First-principles data

Q: What does PET-MAD-S 1.6 (machine-learned potential) give for orthorhombic AlIn3P2Sb2 (Pmm2)?
A: The G_VRH is 26.53 GPa, the Hill-averaged Young's modulus is 68.62 GPa, the Poisson's ratio νH in the Hill approximation is 0.293, the empirically predicted hardness HV is 4.006 GPa, the isotropic aggregate VP is 4.298 km s⁻¹ and the transverse elastic wave velocity in the polycrystal is 2.324 km s⁻¹.

Q: What does HSE06 give for monoclinic As2BaPt (P2/m)?
A: The average DOS within approximately ±0.2 eV of the Fermi level is 0.087 states/eV per atom, the G_VRH is 31.52 GPa, the Hill-averaged Young's modulus is 80.68 GPa, the Poisson's ratio νH in the Hill approximation is 0.280, the isotropic aggregate VP is 3.616 km s⁻¹ and the transverse elastic wave velocity in the polycrystal is 2.000 km s⁻¹.